## SnI2Br2 (C2/c), (111) surface
r2SCAN+rVV10 results
surface energy γ: 0.13 J m-2

## TlI-type SnS
AFQMC on cohesion (with the RPA's size correction) results
AFQMC atomization energy per atom: 3.738 eV per atom
correlation fraction of the cohesive energy (E_coh^corr/E_coh): 56 %
lab value: SnS (Pnma): cohesive energy 682 kJ/mol (heats of formation)

## rhombohedral Al2SrAs2O7 (R-3)
DFT (r2SCAN) results
incompressibility: 73 GPa

## AgIn3As2Se2 (P-4m2)
r2SCAN+rVV10 results
incompressibility: 56 GPa

## tetragonal Al5Mn3 (I4/mmm)
PBEsol+DMFT at 600 K with a fixed double counting results
share of the density of states projected onto magnetic ions at the poorer gap edge in dynamical mean-field theory (0 if there is no gap or a wide band sets it): 0.00 %

## Ti4AlSi7 (I-4m2)
derived from VASP (r2SCAN) and from the RPA on formation and cohesion (on r2SCAN's orbitals) results
random-phase approximation energy of formation relative to the DFT value: 0.065 eV per atom

## orthorhombic ordered Ba0.75Sr0.25O (Amm2)
hybrid DFT (HSE06) results
computed minimum direct band gap: 3.52 eV

## Ti10OsSb5 (I422), (211) surface
DFT (r2SCAN) results
surface energy γ: 1.58 J m-2

## Pd(AsF6)2 (P-1)
PBEsol+DMFT at 600 K, paramagnetic results
max. local √⟨m_z²⟩ (DMFT): 1.90 Bohr magnetons
largest long-time local moment (z component, paramagnetic DMFT): 1.86 Bohr magnetons
paramagnetic bandgap Eg calculated with DMFT: 4.16 eV

## trigonal BiGeTe3 (P-31m)
optB86b-vdW results
theoretical density: 6.54 g/cm^3
energy above the convex hull of competing phases: 12 meV per atom

## rhombohedral Ni3Ca (R-3m)
DFT (r2SCAN) results
remark: the magnetic order is undecided
highest magnetic moment on any atom: 0.51 Bohr magnetons
volume magnetization μ0M: 0.22 T
absolute DOS spin polarization at EF: 53 %
energy of the lowest non-ferromagnetic order relative to the ferromagnetic state: 3 meV per magnetic atom

## tetragonal ZrCrCuSe4 (110) surface (P4_122)
DFT (r2SCAN) results
surface energy γ: 0.51 J m-2

## orthorhombic Pb4AuCs3 (Pmmn)
hybrid DFT (HSE06) results
computed E_gap: 0.86 eV

## orthorhombic BrOF8As (Pna2_1)
hybrid DFT (HSE06) results
computed minimum direct band gap: 5.95 eV

## monoclinic FeO (C2/c)
hybrid DFT (HSE06) results
computed minimum direct band gap: 2.29 eV
theoretical density: 5.85 g/cm^3
energy above the convex hull of competing phases: -11 meV per atom
lab value: FeO (Fm-3m): density 5.721 g/cm³

## monoclinic PtLa2Na2O6 (C2)
hybrid DFT (HSE06) results
computed E_gap: 3.84 eV